Compound  Symmetry  Case  Method  Remark  Electron effective mass m* [m_e]  measured
N  P63/mmc  -  r²SCAN+D3(BJ)  -  1.62  -
C17H15AsO4  P1  -  r²SCAN+D3(BJ)-ATM  doubtful  3.15  -
HgSe2Te2Zn3  Pmm2  -  TASK  -  0.13  -
Au2MoO4  Fd-3m  -  LAK  -  1.41  -
C5H5FBrN  P21/m  -  rVV10  doubtful  2.57  -
F6GaK2Li  Fm-3m  P = 7.5 GPa  GLLB-SC  -  1.05  -
Ge2TeS3  C2  -0.5% uniaxial strain along [010]  r2SCAN  -  0.71  -
AlBiMg2O6  R3  -  r²SCAN+rVV10  -  0.43  -
Ba2MgAs2  Ibam  -  r2SCAN  -  0.37  -
Fe2K6O5  Cm  -0.8% uniaxial deformation along [001]  r2SCAN  -  0.93  -
MgZn5S6  C222  -3% uniaxial strain along [001], other dimensions held  AM05  -  0.18  -
Cs4Rb4ZnHgBi4  C2/m  at 0.5 GPa  HSE06  -  0.24  -
As2TeZn  R3m  -  r²SCAN+D3(BJ)  doubtful  0.22  -
C5H8N4O4  Cc  at 4 GPa  r²SCAN+D4  -  3.31  -
C6H8Ga2O4  P-1  -  r²SCAN+D3(BJ)  -  0.70  -
Cu2HfTe3  Imm2  -  HSE06  -  0.63  -
Au5FCl4  I4/mmm  -  PBEsol+D3(BJ)  -  0.37  -
SSeW  P-6m2  (0001) biaxial strain, ε = +0.5%  LDA  -  0.41  -
cinnabar (HgS)  P3221  at 0.5 GPa  rev-vdW-DF2  -  0.76  HgS (β, F-43m) at ambient pressure: electron mass 0.028 m_e
BrCl2F3Si  Cmce  P = 0.5 GPa  rVV10  -  1.72  -
H4I4SeTe3Ti4  R3m  -  rVV10  -  0.96  -
AlGaP2  P3m1  -  PBEsol  -  0.27  -
AlGaS2  Cm  -  LDA  doubtful  0.50  -
AlNbO6Pb2  Fm-3m  keeping the Ba2AlNbO6 lattice  vdW-DF2  doubtful  0.71  -
AuCs4H3  Fmmm  ordered, space group Fmm2  r2SCAN  -  0.40  -
I2OSe  P21/c  P = 1 GPa  rev-vdW-DF2  -  0.77  -
SrSnHf2O6  P4/mmm  -  MS2  doubtful  0.82  -
CaFeOSe  P21  -  PBEsol  doubtful  4.60  -
C6H4Br2O2Se  Pc  P = 2 GPa  rVV10  doubtful  0.91  -
MoReSe6Ta  Cm  -  vdW-DF-C09  -  0.99  -
LaAlTa2O8  I-4  -  r2SCAN  -  1.64  -
Cd2HgMg3Se6  P3m1  P = 2 GPa  PBEsol  -  0.10  -